r²SCAN predicts that MnFePt3Ni3 in Pmmm has an electronic DOS in a window of about ±0.4 eV centered on the Fermi energy of 0.503 states/eV per atom, an electron spin polarization in an energy window around EF of -24.41 % and a largest local magnetic moment (spin contribution) of 3.899 μB.